First-principles data

Compound	Space group	Method	Remark	Result
chalcopyrite lithium indium telluride	-	r2SCAN meta-GGA	-	high-frequency dielectric constant ε$_∞$ (r2SCAN) 6.38
Li$_5$Sn	Immm, no. 71	DFT (PBEsol)	-	atomic volume 17.2 Å³ per atom
Cs$_2$AuBi	Cmcm, no. 63	r2SCAN meta-GGA	-	D$_{calc}$ 6.25 g/cm^3; energy relative to competing phases -41 meV atom⁻¹; cohesive energy (E$_{coh}$) 2.32 eV/atom
K$_2$CoAs$_2$	Cmcm, no. 63	r²SCAN+rVV10	the magnetic order is undecided	largest atom-resolved magnetic moment 1.55 μB; J$_s$ 0.16 T; absolute value of the spin polarization at E$_F$ 16 %; energetic preference for ferromagnetism over the lowest-lying alternative ordering 0.0 meV per magnetic atom